formula; space group; method; remark; relative total energy (P4/mmm phase taken as zero) [meV/atom]
Nb3In; Cmmm; LAK; doubtful: it includes the strain energy of another functional's geometry; 74.51